DFT results

Q: What does HSE03 give for the orthorhombic SrCaZnP<sub>2</sub>(100) surface in No. 36 (slab thickness = 8.2 Å)?
A: The ionization energy is 3.9 eV.

Task: estimate the rev-vdW-DF2 result for a nanosheet of monoclinic Hf<sub>2</sub>PtSe<sub>3</sub>Te<sub>3</sub> in No. 8 (2-layer stack) (remark: doubtful: the cells may differ in a second way, such as a distortion that only some of them made, so their differences needn't come from the stated change).
Answer: ionization energy 4.9 eV